compound & space group & case & functional & remark & result & expt. \\
\hline
L10 PtMn & - & - & HSE12s & doubtful: the run may have ended in a false, metastable or unconverged electronic or spin state & density of states within about 0.4 eV of the Fermi energy 0.265 states/eV per atom; highest spin moment of any atom 4.418 μ_B & ordered moment = 4.3 μB (for Mn, atomically ordered) \\
Li2ReO3 & R-3c, No. 167 & Nb_Re center, site fraction 1/8 & PBEsol & doubtful & substitution energy E_sub -4.6 eV & - \\